| Formula | System | Method | Remark | Initial-state In 1s binding-energy shift (relative to its element's mean in the defect-free film) [eV] | Initial-state In 1s binding-energy shift (relative to the same atom without the defect) [eV] |
|---|---|---|---|---|---|
| amorphous In-Ga-Zn-O (In:Ga:Zn = 3:1:1) | In atom (bonded to 4 O; 3.47 Å from the defect) at interstitial H (charge +1; as a hydroxyl; nearest metals In at 2.4 Å, Zn at 2.5 Å, Zn at 2.6 Å, In at 2.6 Å and In at 2.6 Å) | r²SCAN | not checked against measurements; a learned potential made the glass; without the cell's charged background, about 0.2 eV higher per unit of positive charge; with the core hole its sign may differ | 0.15 | 0.10 |
| amorphous In-Ga-Zn-O (In:Ga:Zn = 3:2:1) | In atom (bonded to 6 O; 2.56 Å from the defect) at interstitial H (charge +1; as a hydroxyl; nearest metals Ga at 2.5 Å, In at 2.6 Å, Ga at 2.6 Å, In at 2.7 Å and In at 2.8 Å) | r²SCAN | not checked against measurements; a learned potential made the glass; without the cell's charged background, about 0.2 eV higher per unit of positive charge; with the core hole its sign may differ | -0.51 | 0.17 |